Calculated properties

1. high-temperature tetragonal NbPO₅, -0.8% biaxial strain parallel to (100): GGA-PBEsol strain energy Es 1.224 meV/atom, half-trace of the in-plane stress tensor (compression negative) -2.075 GPa
2. NiAs-type BaO (space group P6₃/mmc), -2% biaxial strain parallel to (101̄0): GGA-PBEsol strain energy Es 7.069 meV/atom, half-trace of the in-plane stress tensor (compression negative) -2.766 GPa
3. ZnCdSi₂As₄ (space group I4̄), +2% (100) biaxial strain, out-of-plane dimension fixed: GGA-PBEsol strain energy Es 8.455 meV/atom, half-trace of the in-plane stress tensor (compression negative) 2.886 GPa
4. InZnSc₂ (space group P4/mmm), shear strain of +4.5% between the [100] and [001] directions: SevenNet-l3i5 (machine-learned potential) strain energy Es 3.564 meV/atom, shear component of the stress tensor 1.244 GPa
5. ZnIr₂V (space group P4/mmm), -2% biaxial strain parallel to (001): PET-OMat-S (machine-learned potential) strain energy Es 10.50 meV/atom, half-trace of the in-plane stress tensor (compression negative) -6.292 GPa
6. Ti₄HfS₁₀ (space group C2/m), -0.8% biaxial strain parallel to (001): rVV10 strain energy Es 0.882 meV/atom, half-trace of the in-plane stress tensor (compression negative) -0.870 GPa
7. BiSrAsO₆ (space group P312), -2.4% biaxial strain parallel to (0001): r²SCAN strain energy Es 15.20 meV/atom, half-trace of the in-plane stress tensor (compression negative) -7.263 GPa
8. Ta6C5 (space group C2/m), +2% biaxial strain in the (001) plane, other dimensions held: SevenNet-l3i5 (machine-learned potential) strain energy Es 14.78 meV/atom, half-trace of the in-plane stress tensor (compression negative) 9.347 GPa
9. NiO₂ (space group P6₃mc), +1.5% (0001) biaxial strain, out-of-plane dimension fixed: r2SCAN+D3(BJ) strain energy Es 6.387 meV/atom, half-trace of the in-plane stress tensor (compression negative) 6.791 GPa
10. Zn₇CdSe₂Te₆ (space group Pmm2), -0.8% biaxial strain parallel to (010): MACE-MPA-0 (machine-learned potential) strain energy Es 0.974 meV/atom, half-trace of the in-plane stress tensor (compression negative) -0.671 GPa
11. chalcopyrite MgSiAs₂, +1.5% biaxial strain parallel to (001): GGA-PBEsol strain energy Es 1.922 meV/atom, half-trace of the in-plane stress tensor (compression negative) 0.868 GPa
12. MgCdGe2P3As (space group P1), +4.5% uniaxial strain along [010], other dimensions held: r²SCAN strain energy Es 15.05 meV/atom, uniaxial tensile stress (negative in compression) 4.584 GPa
13. PdPtFeTa (space group I4̄m2), -1% biaxial strain parallel to (001): EAM (force field) (remark: doubtful: it relaxed to a cell whose proportions differ from the given one's by over 8%) strain energy Es 0.931 meV/atom, half-trace of the in-plane stress tensor (compression negative) -1.052 GPa
14. AlGa₂BP₄ (space group Amm2), ε_[010] = -1.5%, uniaxial: GGA-PBEsol strain energy Es 2.115 meV/atom, uniaxial tensile stress (negative in compression) -2.537 GPa
15. HfSe3 (space group P21/m), +2.25% shear strain between [100] and [010]: r2SCAN+D3(BJ) strain energy Es 1.146 meV/atom, shear component of the stress tensor 0.695 GPa
16. CuAu-ordered CuInS2 (space group P-4m2), +1% biaxial strain in the (001) plane, other dimensions held: LDA strain energy Es 2.195 meV/atom, half-trace of the in-plane stress tensor (compression negative) 1.665 GPa